1. BH adsorbed on Ir(211), 1.09 nm² surface supercell: optB88-vdW//rev-vdW-DF2 average formation energy per adsorbed species at 0.9 per square nanometre, relative to BH$_3$ and H$_2$ in the gas phase -2.33 eV, average formation energy per adsorbed species at 5.5 per square nanometre, relative to BH$_3$ and H$_2$ in the gas phase -2.16 eV, average formation energy per adsorbed species at 9.1 per square nanometre, relative to BH$_3$ and H$_2$ in the gas phase -2.01 eV, average formation energy per adsorbed species at 11.0 per square nanometre, relative to BH$_3$ and H$_2$ in the gas phase -1.96 eV, average formation energy per adsorbed species at 16.4 per square nanometre, relative to BH$_3$ and H$_2$ in the gas phase -1.79 eV, average formation energy per adsorbed species at 18.3 per square nanometre, relative to BH$_3$ and H$_2$ in the gas phase -1.68 eV